Computed values

At the non-SCC DFTB (tight binding) level, alpha-cristobalite O$_2$Si shows an energy relative to the P6522 structure of -20.04 meV/atom.